monoclinic Ag3NpBr6Cl2 in C2/m, no. 12 by r2SCAN+rVV10 → calculated band gap 0.00 eV
Ca2PdPt4Si3 in P-4m2 by hybrid DFT (HSE06) → calculated band gap 0.00 eV
trigonal Ba4CaMn2O9 in P321, no. 150 by hybrid DFT (HSE06) → calculated band gap 4.12 eV
monoclinic Cs3KNp2Te6 in C2/m, no. 12 by hybrid DFT (HSE06) → calculated band gap 1.67 eV
rhombohedral YHIBr in R3m, no. 160 by hybrid DFT (HSE06) → calculated band gap 4.03 eV
Cm2Br5 in P21/m by hybrid DFT (HSE06) → calculated band gap 1.17 eV
tetragonal ZrTiBi4 in I422, no. 97 by r2SCAN+rVV10 → calculated band gap 0.00 eV
hexagonal Rh2BiSb in P-6m2, no. 187 by DFT (r2SCAN) → calculated band gap 0.00 eV
orthorhombic MnFe5Al4 in Pmm2, no. 25 by DFT (r2SCAN) → calculated band gap 0.00 eV
monoclinic palladium(II) sulfite in C2/m, no. 12 by hybrid DFT (HSE06) → calculated band gap 2.28 eV
Ba2GdFeO6 in Fm-3m by hybrid DFT (HSE06) → calculated band gap 1.87 eV
C4H4N2O2 in Pbca by hybrid DFT (HSE06) → calculated band gap 6.25 eV
EuNbF6 in R-3m by hybrid DFT (HSE06) → calculated band gap 1.15 eV
tetragonal Sr8AuAs5 in I-4, no. 82 by hybrid DFT (HSE06) → calculated band gap 1.46 eV
orthorhombic Na5VCl8 in Cmmm, no. 65 by hybrid DFT (HSE06) → calculated band gap 3.04 eV
trigonal YGaI in P-3m1, no. 164 by hybrid DFT (HSE06) → calculated band gap 0.00 eV
tetragonal UAsP in P4/nmm, no. 129 by hybrid DFT (HSE06) → calculated band gap 0.00 eV
hexagonal LaRh3Pd2 in P6/mmm, no. 191 by hybrid DFT (HSE06) → calculated band gap 0.00 eV
orthorhombic BaAuGa2 in Cmcm, no. 63 by DFT (r2SCAN) → calculated band gap 0.00 eV
triclinic C5H6Cl2HgI2N2 in P-1, no. 2 by hybrid DFT (HSE06) → calculated band gap 4.13 eV
tetragonal LiV2F6 in P4_2/mnm, no. 136 by hybrid DFT (HSE06) → calculated band gap 0.00 eV
CsKHgO2 in I4mm by hybrid DFT (HSE06) → calculated band gap 3.41 eV
orthorhombic ScMgB4 in Immm, no. 71 by DFT (r2SCAN) → calculated band gap 0.00 eV
orthorhombic TiCoRhPt in Pmmm, no. 47 by DFT (r2SCAN) → calculated band gap 0.00 eV
trigonal BaZnMo2O8 in P-3m1, no. 164 by hybrid DFT (HSE06) → calculated band gap 5.73 eV
orthorhombic strontium orthoborate in Pnnm, no. 58 by hybrid DFT (HSE06) → calculated band gap 5.30 eV
C16H20N6O8Zn in P-1 by hybrid DFT (HSE06) → calculated band gap 3.11 eV
rhombohedral K3LuCl6 in R-3, no. 148 by hybrid DFT (HSE06) → calculated band gap 6.67 eV
tetragonal MoSb4O12 in I4/mmm, no. 139 by hybrid DFT (HSE06) → calculated band gap 2.53 eV
monoclinic CuZn2Ta2O8 in C2/c, no. 15 by hybrid DFT (HSE06) → calculated band gap 3.37 eV
rhombohedral MnPaO3 in R-3c, no. 167 by hybrid DFT (HSE06) → calculated band gap 0.86 eV
triclinic NaBiP2S6 in P1, no. 1 by DFT (r2SCAN) → calculated band gap 2.07 eV